With RPBE//rev-vdW-DF2, we obtain for the reaction Ru(dmpd)2* → Ru(CH3C(CH)CHC(CH2)CH3)(dmpd)* + H* on Ru(0001) precovered with 10.1 H per nm² (1.59 nm² cell, dmpd: 2,4-dimethylpentadienyl) (remark: the barrier may be too high, as the path starts above the reactants' lowest state; the search may have missed a lower arrangement of the layer; any barrier to entering the layer is left out; only an estimate, as no saddle converged) a transition-state energy referenced to the vapor-phase reactant of 2.63 eV.

With r2SCAN+rVV10//rev-vdW-DF2, we obtain for dissociation of adsorbed N2H4 into 2 adsorbed NH2 on Mo(110) at a Br precoverage of 3.6 nm⁻² (1.12 nm² cell) (remark: the same calculation in rev-vdW-DF2 missed its lab check on clean surfaces' barriers; any barrier to entering the layer is left out) a transition-state energy referenced to the vapor-phase reactant of -1.48 eV.